Computed values

We ran PBEsol (partly with r2SCAN force constants) + T-matrix on the point defect Sc_Si in beta-carborundum (defect charge of -1) (remark: not checked against measurements; the defect's scattering is probably a little low; a weak resonance can come from the cell's size; from a small supercell, whose images affect the defect strongly) and found that its resonance frequency for phonon scattering is 5.7 THz.